Within PBE0, magnesium substituting for aluminum neighboring nitrogen substituting for oxygen (Mg(Al)–N(O)) in rhombohedral LaAlO3 is found to have a trap level E_t − E_v (+4/+3) of 0.50 eV, a trap level E_t − E_v (+3/+2) of 1.62 eV and a trap level E_t − E_v (−1/−2) of 2.63 eV. Within r2SCAN with HSE06 band edges, interstitial Be in ZnBe3Te4 (space group P-43m) (remark: further charges may be stable) is found to have a trap level E_t − E_v (+2/+1) of 0.96 eV, a trap depth E_c − E_t (+2/+1) of 1.75 eV, a trap level E_t − E_v (+1/0) of 1.39 eV and a trap depth E_c − E_t (+1/0) of 1.32 eV. F on Te's site in Cu2CdGeTeSe3 (space group Cm) was studied in DFT-HSE06 (remark: further charges may be stable), where its trap level E_t − E_v (+1/−1) equals 0.69 eV and its trap depth E_c − E_t (+1/−1) equals 0.10 eV. Within r2SCAN with HSE06 band edges, iridium substituting for lanthanum (Ir(La)) in hexagonal La2O3 is found to have a trap level E_t − E_v (−1/−2) of 3.14 eV and a trap depth E_c − E_t (−1/−2) of 2.15 eV. A hydrogen interstitial (H(i)) in LiSbF6 (space group R-3) was studied in DD-RSH-CAM, where its trap level E_t − E_v (+1/0) equals 9.68 eV, its trap depth E_c − E_t (+1/0) equals 2.96 eV, its trap level E_t − E_v (0/−1) equals 9.74 eV and its trap depth E_c − E_t (0/−1) equals 2.90 eV. Indium substituting for tin (In(Sn)) in Sr2Sn (space group Pnma) was studied in DFT-HSE06, where its trap level E_t − E_v (0/−1) equals 0.31 eV and its trap depth E_c − E_t (0/−1) equals 0.29 eV. Within DD-RSH-CAM, interstitial H in SrMgSi (space group Pnma) (remark: further charges may be stable) is found to have a trap level E_t − E_v (+1/−1) of 0.03 eV and a trap depth E_c − E_t (+1/−1) of 0.24 eV. A hydrogen monovacancy (V(H)) in laurionite-type Pb(OH)I was studied in DD-RSH-CAM, where its trap level E_t − E_v (+1/−1) equals 0.97 eV and its trap depth E_c − E_t (+1/−1) equals 3.26 eV. Interstitial Al in GaAlN2 (space group Pmc21) was studied in DFT-HSE06, where its trap level E_t − E_v (+3/+1) equals 2.64 eV, its trap depth E_c − E_t (+3/+1) equals 1.74 eV, its trap level E_t − E_v (+1/0) equals 3.86 eV, its trap depth E_c − E_t (+1/0) equals 0.51 eV, its trap level E_t − E_v (0/−1) equals 4.04 eV and its trap depth E_c − E_t (0/−1) equals 0.34 eV. Dy at the Cu position in VCu2RbS4 (space group No. 40) (Wyckoff 4b, (x, y, z) = (0.25, 0.4, 0.25)) was studied in r2SCAN with HSE06 band edges (remark: further charges may be stable; 4f levels left out), where its trap level E_t − E_v (+1/0) equals 1.18 eV and its trap depth E_c − E_t (+1/0) equals 0.97 eV. Within r2SCAN with HSE06 band edges, tungsten substituting for bismuth (W(Bi)) in Ca2BiGaO6 (space group P21/c) (remark: further charges may be stable) is found to have a trap level E_t − E_v (+1/0) of 2.72 eV and a trap depth E_c − E_t (+1/0) of 0.02 eV. Interstitial H in CaH2P2O7 (space group C2/c) was studied in r2SCAN with HSE06 band edges, where its trap level E_t − E_v (+1/−1) equals 4.30 eV and its trap depth E_c − E_t (+1/−1) equals 3.40 eV. Within DFT-HSE06, fluorine substituting for tellurium (F(Te)) in Cu2CdGeTe2Se2 (space group Fmm2) is found to have a trap level E_t − E_v (+1/−1) of 0.45 eV and a trap depth E_c − E_t (+1/−1) of 0.16 eV. Nickel substituting for zinc (Ni(Zn)) in a-In0.1429Ga0.1429Zn0.1429O0.5714 (mean over sites) was studied in DFT-HSE06 (remark: this method failed its lab check; a learned potential made the glass), where its trap level E_t − E_v (+1/0) equals 0.98 eV and its trap depth E_c − E_t (+1/0) equals 1.71 eV. Within r2SCAN with HSE06 band edges, N on O's site in YVO4 (space group I41/amd) (remark: further charges may be stable) is found to have a trap level E_t − E_v (+3/+2) of 0.81 eV. Within DFT-HSE06, Se vacancy in BiRhSe (space group P213) is found to have a trap level E_t − E_v (+2/+1) of 0.13 eV, a trap depth E_c − E_t (+2/+1) of 0.57 eV, a trap level E_t − E_v (+1/0) of 0.17 eV and a trap depth E_c − E_t (+1/0) of 0.54 eV.